First-principles data

Calculations on CaZr2Pt2 in I4/mmm with DFT (PBEsol) yield a resistivity at 300 K of 20.4 μΩ cm.